Task: estimate the HSE06 result for Hf<sub>0.25</sub>Zr<sub>0.75</sub>O<sub>2</sub> in the tetragonal P42/nmc phase with 3.12% silicon substitution on the cation sublattice (fully relaxed, single Zr<sub>24</sub>Hf<sub>7</sub>SiO<sub>64</sub> SQS) (remark: not checked against measurements).
Answer: computed E<sub>g</sub> (counting any defect levels) 5.84 eV

Q: What does HSE06 on r2SCAN+rVV10 geometries give for AlN (wurtzite), Be content 25% and Ti content 25% of cation sites (zero external stress, single Al<sub>24</sub>Be<sub>12</sub>Ti<sub>12</sub>N<sub>48</sub> SQS cell, lowest-lying free (unconstrained) switching path found, 48-f.u. cell)?
A: The computed E<sub>g</sub> (at the transition state) is 2.79 eV.

Task: estimate the HSE06 on r2SCAN+rVV10 geometries result for cation-anion co-doped m-ZrO<sub>2</sub> (P21/c), Al on 6.25% of cation sites, Cl on 3.12% of anion sites (fully relaxed, single Zr<sub>30</sub>Al<sub>2</sub>O<sub>62</sub>Cl<sub>2</sub> SQS) (remark: not checked against measurements).
Answer: computed E<sub>g</sub> (counting any defect levels) 5.36 eV

Task: estimate the HSE06 on r2SCAN+rVV10 geometries result for wurtzite AlN with Ca on 6.25% of the cation sites and compensating vacancies on 2.08% of the N sites (fully relaxed, single Al<sub>45</sub>Ca<sub>3</sub>N<sub>47</sub> SQS) (remark: this method missed its lab check).
Answer: computed E<sub>g</sub> (counting any defect levels) 2.69 eV

Q: What does HSE06 on r2SCAN+rVV10 geometries give for undoped tetragonal Hf<sub>0.5</sub>Zr<sub>0.5</sub>O<sub>2</sub> (P42/nmc) with charge-uncompensated vacancies on 3.12% of O sites (in-plane lattice fixed to the polar phase's (111) plane at +2% biaxial strain, most stable orientation of this phase, one Hf<sub>16</sub>Zr<sub>16</sub>O<sub>62</sub> special quasirandom structure) (remark: not checked against measurements; the tetragonal cell is distorted, and is tetragonal only on average)?
A: The computed E<sub>g</sub> (counting any defect levels) is 1.93 eV.

Q: What does HSE06 on r2SCAN+rVV10 geometries give for Zn-doped wurtzite BeO with Zn on 8.33% of cation sites (zero stress, single Be<sub>44</sub>Zn<sub>4</sub>O<sub>48</sub> SQS, homogeneous polarization switching via the nonpolar h-BN-like phase)?
A: The computed E<sub>g</sub> (at the transition state) is 7.08 eV.

Q: What does LDA give for a 5-layer stack of InSe in AbbA BccB CaaC AbbA CaaC stacking (sites lettered from the bottom, anions in capitals) (remark: not checked against measurements)?
A: The computed E<sub>g</sub> is 0.58 eV.

Task: estimate the r2SCAN+rVV10 result for P21/c monoclinic ZrO<sub>2</sub> with 6.25% La and 6.25% Sc cation-site substitution and 3.12% compensating O-site vacancies (fully relaxed, single Zr<sub>28</sub>La<sub>2</sub>Sc<sub>2</sub>O<sub>62</sub> SQS) (remark: not checked against measurements).
Answer: computed E<sub>g</sub> (counting any defect levels) 4.19 eV

Q: What does HSE06 on r2SCAN+rVV10 geometries give for non-centrosymmetric orthorhombic Pca21 ZrO<sub>2</sub> co-substituted with N on 3.12% of the anion positions and Cl on 3.12% of the anion positions (polarization flipped uniformly in a stress-free Zr<sub>32</sub>O<sub>60</sub>N<sub>2</sub>Cl<sub>2</sub> cell, polar layers and nonpolar spacers trading roles)?
A: The computed E<sub>g</sub> (at the transition state) is 5.07 eV.

Task: estimate the r2SCAN result for layered hexagonal (held flat) GaN with Mg on 16.7% of the cation sites and Ti on 16.7% of the cation sites (clamped to the wurtzite phase's (0001) plane at -2% biaxial strain, one quasi-random Ga32Mg8Ti8N48 cell) (remark: the same calculation in HSE06 missed its lab check).
Answer: computed E<sub>g</sub> (counting any defect levels) 1.58 eV

Q: What does HSE06 on r2SCAN+rVV10 geometries give for monoclinic (P21/c) ZrO2 with Al on 3.12% of the cation sites and V on 3.12% of the cation sites (stress-free, one quasi-random Zr30AlVO64 cell) (remark: not checked against measurements)?
A: The computed E<sub>g</sub> (counting any defect levels) is 3.23 eV.

Task: estimate the HSE06 on r2SCAN+rVV10 geometries result for monoclinic ZrO<sub>2</sub> (P21/c) alloyed with Ba and W at 3.12% and 3.12% of the metal sites, respectively (fully relaxed, single Zr<sub>30</sub>BaWO<sub>64</sub> SQS) (remark: not checked against measurements).
Answer: computed E<sub>g</sub> (counting any defect levels) 3.54 eV